First-principles data

At the G0W0@ωB97X-D3(BJ)//ωB97X-D3(BJ) level, gaseous BF(OH)2 (name: fluorodihydroxyborane) shows a negative of the energy of occupied level 7 relative to vacuum, counted from the highest, degenerate levels grouped of 18.5 eV and a negative of the energy of occupied level 8 relative to vacuum, counted from the highest, degenerate levels grouped of 19.6 eV.